Q: What does DFT-r2SCAN give for ZnWSiN4 in I212121?
A: The heat of formation is -0.59 eV/atom.

Task: estimate the r2SCAN+rVV10 result for MnGeS₃ in P2₁/m, monoclinic.
Answer: heat of formation -0.60 eV/atom

Task: estimate the r2SCAN+rVV10 result for SnGeSiS₆ in P6₃22, hexagonal.
Answer: heat of formation -0.44 eV/atom

Q: What does r2SCAN+rVV10 give for B₁₂OS in R3m, rhombohedral?
A: The heat of formation is -0.48 eV/atom.

Q: What does r2SCAN+rVV10 give for Bi₂NbO₅ in Immm, orthorhombic?
A: The heat of formation is -1.84 eV/atom.

Task: estimate the DFT-r2SCAN result for BiRuO₃F₂ in C2/c, monoclinic.
Answer: heat of formation -1.48 eV/atom

Task: estimate the DFT-r2SCAN result for NbGe5 in P-1.
Answer: heat of formation -0.05 eV/atom

Q: What does r2SCAN+rVV10 give for Ga₂TiS₅ in Pm, monoclinic?
A: The heat of formation is -1.06 eV/atom.

Task: estimate the DFT-r2SCAN result for Mn₂FeGe in I4̄m2, tetragonal.
Answer: heat of formation -0.11 eV/atom

Task: estimate the r2SCAN+rVV10 result for Ni2ZnAs2 in P-6m2.
Answer: heat of formation -0.23 eV/atom

Task: estimate the r2SCAN+rVV10 result for Al₂Te₂S in R3̄m, rhombohedral.
Answer: heat of formation -0.54 eV/atom

Q: What does DFT-r2SCAN give for In₃WO₆ in Pm, monoclinic?
A: The heat of formation is -1.83 eV/atom.